Computed values

formula  symmetry  case  functional  result
MoVHfC2  R3m  -  PET-OMat-S (machine-learned potential)  elastic constant C44 96.39 GPa; Poisson's ratio (Hill average) 0.275; longitudinal speed of sound in a polycrystal 6.251 km/s; transverse speed of sound in a polycrystal 3.480 km/s; elastic Debye temperature 502.6 K
Nb2TaC3  P-3m1  -  PET-MAD-S 1.6 (machine-learned potential)  elastic constant C44 184.0 GPa; Poisson's ratio (Hill average) 0.269; longitudinal speed of sound in a polycrystal 6.446 km/s; transverse speed of sound in a polycrystal 3.624 km/s; elastic Debye temperature 535.5 K
ordered Mg0.5Cd0.5S  P3m1  -  PET-OMAD-S (machine-learned potential)  elastic constant C44 14.85 GPa; Poisson's ratio (Hill average) 0.370; longitudinal speed of sound in a polycrystal 4.734 km/s; transverse speed of sound in a polycrystal 2.148 km/s; elastic Debye temperature 251.2 K
CdCa  Pm-3m  in the unit cell of SrCd  DFT-PBE  elastic constant C44 15.52 GPa; Drude plasma energy (mean over directions) 5.645 eV; resistivity times mean free path, ρλ (mean over directions) 12.13 10⁻¹⁶ Ω m²; Poisson's ratio (Hill average) 0.154; longitudinal speed of sound in a polycrystal 2.845 km/s; transverse speed of sound in a polycrystal 1.820 km/s